clean copper (111) surface, reaction [C5H4N]* + Ru(tmm)(CO)3 → [C5H4N]Ru(tmm)(CO)2* + CO (Ru(tmm)(CO)3 = tricarbonyl(trimethylenemethane)ruthenium) at a full inhibitor layer of pyridine (bound by pyridine → C5H4N* + ½ H2; 4.7 per nm²), 1.48 nm² slab cell, gas phase at 10 Pa | transition-state theory on optB88-vdW//r2SCAN+rVV10 (remark: not checked against measurements; from a constrained structure, not a true saddle; the final products' energy is unknown; with estimated vibrations) | log10(r_net / s⁻¹) per site at 150 °C, competing reactions neglected -28.8 | log10(r_net / s⁻¹) per site at 250 °C, competing reactions neglected -23.4 | log10(r_net / s⁻¹) per site at 350 °C, competing reactions neglected -19.7
zinc blende AlN co-doped with 8.33% Zn and 8.33% Si on the cation sites, zero stress, one Al₄₀Zn₄Si₄N₄₈ special quasirandom structure (SQS) | HSE06 on r2SCAN+rVV10 geometries (remark: not checked against measurements) | energy above the wurtzite phase 15.4 meV per formula unit
beta-silicon nitride (space group P6₃/m), O in an interstitial position (Oᵢ), net magnetization 0 μB (q = 0), 1 μB (q = -1) | DD-r2SCAN (remark: one charge is never the lowest (negative U)) | ΔQ (0/-1) 2.63 amu^½ Å | maximum atomic displacement between charge states 0 and -1 0.48 Å
Pca2_1 Hf₀.₅Zr₀.₅O₂ (101) slab in vacuum (4 cation layers), spontaneous polarization along c, Hf and Zr on alternating atomic planes, 1 F⁻ per 37 Å² added at the positive surface with an equal number of O exchanged for F at the negative one | LDA on r2SCAN+rVV10 geometries (remark: not checked against measurements) | surface energy per unit area (mean of both faces, relative to the crystal and free HF and H2O at 0 K) 1.17 J m-2 | E_form referenced to monoclinic P21/c bulk and free molecular HF and H₂O at 0 K 716.4 meV per cation | parent-crystal ΔE vs. bulk monoclinic (P21/c) 43.3 meV per cation | per-pair energy of placing charges on the bare film's surfaces by reaction with HF and elimination of H₂O (negative means energetically favourable) -3.420 eV | vacuum level of the positively polarized surface relative to the negatively polarized surface -0.87 eV
solid Ni(C4H10O2PS2)2 (C4H10O2PS2 has SMILES CCOP(=S)([S-])OCC), molecular solid, P21/c, 2 f.u. per primitive cell | r2SCAN-D4//rev-vdW-DF2 (remark: the same calculation in rev-vdW-DF2 missed its lab check on differences between like compounds) | ΔE_sub (static, no vibrations) 148.1 kJ/mol | ΔH_sub(298 K) 144.7 kJ/mol | D4 dispersion correction to the static sublimation energy 92.8 kJ/mol
reaction AlCl* + H* → Al* + HCl* on Al-terminated γ-TiAl(110) | harmonic transition-state theory on optB88-vdW//rev-vdW-DF2 (remark: the same calculation in rev-vdW-DF2 missed its lab check on barriers) | log10 of the forward rate constant in s⁻¹ at 200 °C, per site at unit coverages -14.8 | log10 of the forward rate constant in s⁻¹ at 300 °C, per site at unit coverages -9.8 | log10 of the forward rate constant in s⁻¹ at 400 °C, per site at unit coverages -6.4 | log10 of the reverse rate constant in s⁻¹ at 300 °C, per site at unit coverages 10.9
single N-for-O substitution in an amorphous oxide with cation composition In:Ga:Zn = 10:1:1, in place of an O atom that had three In nearest neighbors at 2.01, 2.12 and 2.14 Å | r²SCAN (remark: a learned potential made the glass; not checked against measurements, and a related check on crystals missed; one site in one model) | ΔE_rxn of O vacancy filling (½N₂ reference, charge 0 → -1, EF = EC, negative when favored) 1.86 eV | ΔE_rxn of O vacancy filling (½N₂ reference, charge +2 → -1, EF = EC, negative when favored) 1.98 eV
loss of one H atom from adsorbed CH₃CH₂OH to the Ru(0001) surface, leaving CH₃CH₂O* and H* | harmonic transition-state theory on RPBE//rev-vdW-DF2 | log10 of the rate constant of the forward reaction in s⁻¹ at 200 °C 6.0 | log10 of the rate constant of the forward reaction in s⁻¹ at 300 °C 7.2 | log10 of the rate constant of the forward reaction in s⁻¹ at 400 °C 8.0 | log10 of the reverse rate constant in s⁻¹ at 300 °C, per site at unit coverages 2.1 | log10 of the reactive uptake coefficient per gas-surface collision at T = 300 °C -9.3
Br adlayer on the Si-terminated Mo₃Si(110) surface, A = 1.35 nm² | rev-vdW-DF2 (remark: the surface itself rearranges) | Φ(θ = 10.3 nm⁻²) 5.06 eV | Bader net charge per adsorbed species (mean) at 10.3/nm² -0.51 e
isolated Fe atom on substrate-free 1T-PtSe₂ single layer with a cross-layer Se vacancy pair on nearest-neighbour top and bottom sites, at its adsorption site | r2SCAN+rVV10 (remark: this method missed its lab check) | atom-to-midplane distance of the sheet 1.19 Å
bare, unpassivated (1̄11) surface of the monoclinic polymorph of ZrO₂, surface Zr atom (bonded to 6 O, and to O of the adsorbate; 1.3 Å below the adsorbate-free surface's top heavy atom; one of 2 alike) beside reacted HCOOH (split into CHO2 (on Zr) and H (on O)), at a coverage of 0.75/nm² | r2SCAN ΔSCF on r2SCAN+rVV10 geometries (remark: its lab check passed, but had no case like this; its calibration, in a metal, may not carry over; other products may be lower; less sure for a transition metal in a compound) | Zr 3d5/2 BE (vs. E_vac of the adsorbate-free surface, one-point calibration to experiment) 186.81 eV
the reaction TiHNF* → TiHN* + F* on N/Ti-terminated TiN(100) | RPBE//rev-vdW-DF2 | activation energy (Ea) relative to the adsorbed reactant state 1.88 eV
gas-phase electron-impact dissociative ionization e + InF(NH₂)₂ → In(NH₂)₂⁺ + F + 2e | ωB97M-V//ωB97X-D3(BJ) (remark: not checked against measurements) | thermodynamic threshold energy at 0 K 11.55 eV
clean tungsten (110) surface, reaction HfCp(NMe2)3 → Hf(C5H5)(NMe2)2* + NMe2* (HfCp(NMe2)3 = (cyclopentadienyl)tris(dimethylamido)hafnium) at a full inhibitor layer of ethanol (bound by EtOH → C2H5O* + ½ H2; 6.7 per nm²), less one molecule per cell,, supercell area of 1.48 nm² | r2SCAN+rVV10 (remark: an unconfirmed saddle; the reference layer relaxed to a lower form) | qB(reacting W, TS) from Bader charge analysis 0.71 e | qB(reacting Hf, TS) from Bader charge analysis 2.20 e | qB(reacting N, TS) from Bader charge analysis -1.18 e
3-atom Cu nucleus on low-cristobalite SiO₂(101) carrying 4.9 Si-H surface species per nm², lowest-energy structure found, unreacted with the surface | r2SCAN+rVV10 (remark: this method missed its lab check; rests on an intact structure that is metastable against reacting with the surface; the flat form may be barely stable, or a saddle) | −E_form per atom of the adsorbed cluster, relative to isolated adatoms (positive = stable) 1.40 eV | detachment energy of one atom to an isolated adatom 1.55 eV | energy per atom relative to the bulk metal 2.39 eV | binding energy per atom relative to free atoms (positive = bound) 1.75 eV
SiClI₃* dissociation to SiI₃* + Cl* on Si-terminated PtSi(011) (cell axes ordered b < a < c) | harmonic transition-state theory on r2SCAN+rVV10//rev-vdW-DF2 (remark: the same calculation in rev-vdW-DF2 missed its lab check on barriers; a pose with a barely broken bond is lower; the path may rise further; it probably has a faster way to split; only an estimate, as no saddle converged) | log10 of the rate constant of the forward reaction in s⁻¹ at 200 °C 12.5 | log10 of the rate constant of the forward reaction in s⁻¹ at 300 °C 12.6 | log10 of the rate constant of the forward reaction in s⁻¹ at 400 °C 12.6 | log10 of the reverse rate constant in s⁻¹ at 300 °C, per site at unit coverages -3.7
electron-induced dipolar dissociation of gaseous Ta(O)H into H⁻ and TaO⁺ | B2GP-PLYP-D3(BJ)//ωB97X-D3(BJ) (remark: not checked against measurements; a ground state's spin is unsure) | thermodynamic threshold energy at 0 K 9.77 eV
cleavage of the Ge–O bond by HF in water for the GeF₃-OSiH₃ cluster model of oxidized SiGe, microsolvated by 3 additional waters, etchant at 1 mol L⁻¹, second alternative to the lowest-energy path found, associative mechanism | ωB97M-V/C-PCM//B3LYP-D4 (remark: this method missed its lab check; rough, as a constrained structure stands in for a saddle) | activation free energy at 25 °C (largest rise from the reactants or any earlier minimum) 47.2 kJ/mol
reaction Co(EtCp)* → Co(cyclo[C(CHCH3)CHCHCHCH])* + H* on Al/Co-terminated CoAl(110) | harmonic transition-state theory on optB88-vdW//rev-vdW-DF2 (remark: the same calculation in rev-vdW-DF2 missed its lab check on barriers; the program warned about an electronic state) | log10 of the rate constant of the forward reaction in s⁻¹ at 200 °C 6.8 | log10 of the rate constant of the forward reaction in s⁻¹ at 300 °C 7.8 | log10 of the rate constant of the forward reaction in s⁻¹ at 400 °C 8.6 | log10 of the reverse rate constant in s⁻¹ at 300 °C, per site at unit coverages 7.2
HfSiO4 (space group I41/amd), N on O's site next to interstitial H, charge +1, spin 1/2, about C1 symmetry, nucleus: Hf with 7 O at 2.04 to 2.30 Å, 1 N at 2.23 Å and 1 H at 2.55 Å, 2.23 Å from the atom with the most spin | HSE06 (remark: this charge is never the stable one; the isotropic part lacks core polarization) | ¹⁷⁷Hf principal hyperfine coupling constant (smallest in magnitude) -14.7 MHz | principal component of A(¹⁷⁷Hf) with the second-largest magnitude -14.9 MHz | ¹⁷⁷Hf HFC principal value Aii (greatest in magnitude) -15.7 MHz
amorphous InGaZnO4, In atom (bonded to 6 O; 3.04 Å from the defect) at interstitial H (charge +1; as a hydroxyl; nearest metals Zn at 2.3 Å, Ga at 2.4 Å, Zn at 2.8 Å, In at 3.0 Å and Ga at 3.1 Å) | LAK on r2SCAN geometries (remark: such values missed their lab check, which had only other elements; a learned potential made the glass; the structure isn't a minimum in HSE06; includes a lasting rearrangement of the glass) | C_Q(¹¹⁵In) 98 MHz
2H-tungsten diselenide, Se vacancy adjacent to a N-for-Se substitution (V_Se–N_Se), 2H stacking, cell parameters taken from experiment, defect charge -1 | r²SCAN (remark: such values missed their lab check, which had only other elements; the ground state's spin is unsure) | W 4f EB(defective) − EB(pristine) in the initial-state picture for an atom 3.5 Å from the defect centre -0.43 eV | W 4f EB(defective) − EB(pristine) in the initial-state picture for an atom 3.6 Å from the defect centre -0.29 eV | Se 3d EB(defective) − EB(pristine) in the initial-state picture for an atom 3.6 Å from the defect centre -0.35 eV | ΔEB(Se 3d) relative to the perfect crystal (initial state, mean of 2 atoms 4.2 Å from the defect centre) -0.33 eV | ΔEB(Se 3d) relative to the perfect crystal (initial state, mean of 2 atoms 4.3 Å from the defect centre) -0.39 eV | Se 3d EB(defective) − EB(pristine) in the initial-state picture for an atom 4.8 Å from the defect centre -0.33 eV
H₃PO₄-mediated splitting of the Sn–O bond in the Sn(OH)₃-OSi(OH)₃ cluster model of tin silicate in aqueous media, 3 additional explicit waters, etchant concentration 1 mol/L, via initial coordination of the entering group to the metal | ωB97M-V/SMD//B3LYP-D4 (remark: this method missed its lab check; the vibrations don't confirm a saddle; includes the metal's uptake of water; the metal may hold too few waters; forms with a further bridge, which can be much lower, were left out) | electronic energy of the tin–oxygen bond cleavage transition state (TS3) referenced to the infinitely separated reactants -99.6 kJ/mol
amorphous indium-gallium oxide (1:2 In:Ga), O atom (neighbours Ga at 1.87 Å (which has 4 O), Ga at 1.88 Å (3 O), In at 2.24 Å (5 O); 3.18 Å from the defect) at an O vacancy (charge +1; the missing O was bonded to 2 In and 1 Ga; nearest metals Ga at 1.9 Å, In at 2.1 Å, In at 2.4 Å, Ga at 3.0 Å and Ga at 3.4 Å) | r²SCAN (remark: not checked against measurements; a learned potential made the glass; this form is never the stable one in HSE06) | isotropic component of the ¹⁷O hyperfine tensor -34.4 MHz | principal value of A(¹⁷O) with the smallest magnitude -22.4 MHz | principal value of A(¹⁷O) with the second-largest magnitude -22.7 MHz | largest-magnitude principal component of the oxygen-17 hyperfine interaction -58.2 MHz
4H-silicon carbide, N-for-C substitution adjacent to an As-for-Si substitution (N_C–As_Si), 4H polytype, charge +1, spin 1/2, on the hexagonal site of C and the quasi-cubic site of Si, about Cs symmetry, nucleus: As with 3 C at 1.92 Å, part of the defect and with the most spin | PBEsol on HSE06 geometries (remark: the isotropic part lacks core polarization; in a test radical the isotropic part was over 25% off the all-electron value) | A_iso(⁷⁵As) 1695 MHz | axial hyperfine interaction parameter b for ⁷⁵As (where A∥ = a + 2b) 131 MHz
reaction MoO2Br2(g) + 5 SiH3CH3(g) → MoSi2(s) + SiBr2(g) + 2 SiO(g) + 15/2 H2(g) + 5 CH3(g) | rev-vdW-DF2 (remark: this method missed its lab check, putting depositions too far uphill) | reaction energy (electronic) 12.29 eV | Gibbs free energy of reaction at 200 °C and 1 bar partial pressure of each gas 5.62 eV | Gibbs free energy of reaction at 300 °C and 1 bar partial pressure of each gas 4.41 eV | Gibbs free energy of reaction at 400 °C and 1 bar partial pressure of each gas 3.20 eV
single Ir adatom on fcc Co(111) | transition-state theory on RPBE (remark: the same calculation in r2SCAN+rVV10 missed its lab check on barriers; only a scale, as the barrier is under 3 kT) | hopping rate per path in the easiest direction at 400 °C 1.3e+11 s⁻¹
RuSi(110) (CsCl structure type) with a single F atom adsorbed per surface supercell, in-plane cell area 96 Å² | PBEsol + Boltzmann transport (remark: the same calculation in r2SCAN missed its lab check on pure metals; a wider cell would probably scatter more) | diffusivity of surface scattering, 1 - p (0 if perfectly specular) 0.331 | direction-averaged (ρ − ρ_bulk)·d per surface of a thick film 10.26 μΩ cm nm | (ρ − ρ_bulk)·d per surface of a thick film, current parallel to [001] 5.91 μΩ cm nm | (ρ − ρ_bulk)·d per surface of a thick film, current parallel to [11̄0] 14.62 μΩ cm nm | non-specular (diffuse) scattering cross section per defect 7.3 Å² | defect-induced increase in the resistivity-thickness product, scaled to a defect density of 1 nm⁻² 2.25 μΩ cm nm
the gas-phase ion-pair formation e⁻ + SiMe(NEt2) → Si(NEt2)⁺ + CH3⁻ + e⁻ | B2GP-PLYP-D3(BJ)//ωB97X-D3(BJ) (remark: not checked against measurements) | thermodynamic threshold energy at 0 K 9.08 eV
gas-phase DI process e⁻ + SiCl(OH)₂ → 2e⁻ + SiCl(OH)⁺ + OH | CCSD(T)//ωB97X-D3(BJ) (remark: not checked against measurements) | thermodynamic threshold energy at 0 K 12.87 eV
CoSi (cobalt monosilicide) (space group P2₁3), free-standing (100) slab, 0.66 nm thick,, 12 at. layers, each face Co/Si-term. and cut 0.87 Å above next Co/Si layer, ordered F(ads) on top face, 5.2 at./nm², T = 300 K, I ∥ higher-conductance in-plane <100>, atomic-sphere-projected | r²SCAN (remark: magnetic here, unlike the bulk, perhaps spuriously; functionals differ widely on its moments) | G_layer/G_total (ballistic, layer 6 from the top, Si) 1.0 % | G_layer/G_total (ballistic, layer 7 from the top, Si) 1.1 % | G_layer/G_total (ballistic, layer 8 from the top, Co) 10.4 % | G_layer/G_total (ballistic, layer 9 from the top, Co) 19.0 % | G_layer/G_total (ballistic, layer 10 from the top, Si) 3.3 % | G_layer/G_total (ballistic, layer 11 from the top, Si) 2.2 %
β-Ga2O3 (space group C2/m), Hf on Ga's site, octahedral Ga site, charge +1, no free-carrier scattering, 1e20 defects/cm³ | r2SCAN + T-matrix and Boltzmann transport (remark: this method missed its lab check on dopants that give free carriers; the defect's scattering is probably a little low) | mean phonon-defect scattering rate τ⁻¹ at a frequency of 1.5 THz 3.3 ns⁻¹ | mean phonon-defect scattering rate τ⁻¹ at a frequency of 2 THz 31 ns⁻¹ | mean phonon-defect scattering rate τ⁻¹ at a frequency of 3 THz 97 ns⁻¹ | mean phonon-defect scattering rate τ⁻¹ at a frequency of 4 THz 73 ns⁻¹ | mean phonon-defect scattering rate τ⁻¹ at a frequency of 6 THz 45 ns⁻¹